Simulation summary

r2SCAN meta-GGA gives Au4Ag3CdIn (space group P-1) (P-1-ordered, unlike-pair fraction 67%) a V/N of 18.1 A^3/atom.
r²SCAN+SOC predicts that Nb6CuAsP (space group P-6) (+2.4% biaxial strain parallel to (0001)) has a V/N of 16.9 A^3/atom.
DFT (PBEsol) gives Zr3Hf2TiGe2P (space group Amm2) (Amm2-ordered, unlike-pair fraction 67%) a V/N of 18.2 A^3/atom.
GFN1-xTB (tight binding) predicts that Ti8ZnC4 (space group I4/m) has a V/N of 12.5 A^3/atom.